First-principles data

When TiVNi$_{6}$ [P$\bar{6}$m2] is calculated with r²SCAN, the interband part of Im ε(ω) at a photon energy of 3 eV is 22 and the interband part of Im ε(ω) at a photon energy of 5 eV is 7.8.